Crystal	Symmetry	System	Functional	Surface formation energy [J/m^2]
Ti3V (001)	No. 63	8.5 Å thick layer	PET-MAD-S 1.6 (machine-learned potential)	2.07